{"formula": "ZnNa2O2", "sg": "P21/c, #14", "xc": "HSE06", "calculated minimum direct energy gap [eV]": 3.12}
{"formula": "double perovskite NbScCa2O6", "xc": "HSE06", "calculated minimum direct energy gap [eV]": 4.97, "theoretical density [g/cm³]": 4.29, "energy relative to competing phases [meV atom⁻¹]": -21}
{"formula": "BeTbCsSe3", "sg": "Cmcm, #63", "xc": "HSE06", "remark": "4f levels left out", "calculated minimum direct energy gap [eV]": 3.02}
{"formula": "LiSmMo2O8 (lithium samarium double molybdate)", "sg": "P2/c, #13", "xc": "HSE06", "remark": "4f levels left out", "calculated minimum direct energy gap [eV]": 4.59, "calculated fundamental gap including spin–orbit effects [eV]": 4.58}
{"formula": "MgTl2SiTe4", "sg": "I-42m, #121", "xc": "HSE06", "calculated minimum direct energy gap [eV]": 1.15}
{"formula": "ThRbF5", "sg": "C2/c, #15", "xc": "HSE06", "calculated minimum direct energy gap [eV]": 9.34}
{"formula": "chalcopyrite silver aluminum disulfide", "xc": "r²SCANh", "calculated minimum direct energy gap [eV]": 3.20, "calculated fundamental gap including spin–orbit effects [eV]": 3.17, "theoretical density [g/cm³]": 3.89, "energy relative to competing phases [meV atom⁻¹]": -87, "experimental value": "band gap = 3.13 eV (chalcopyrite), density = 3.94 g/cm³ (chalcopyrite)"}
{"formula": "spinel ZnIn2O4", "sg": "Fd-3m", "xc": "r²SCANh", "calculated minimum direct energy gap [eV]": 2.82, "theoretical density [g/cm³]": 6.77, "energy relative to competing phases [meV atom⁻¹]": 32}